Calculated properties

amorphous InGaZnO4 with one O atom replaced by Cl, site: O, original bonds: O–Ga 1.89 Å, O–Ga 1.89 Å, O–In 2.20 Å
functional: HISS
remark: a learned potential made the glass; not checked against measurements; one site in one model
Fermi level, counted upwards from the conduction band minimum, at which the ion takes two electrons and parts into a neutral O vacancy and a distant ion (charge +1): -0.03 eV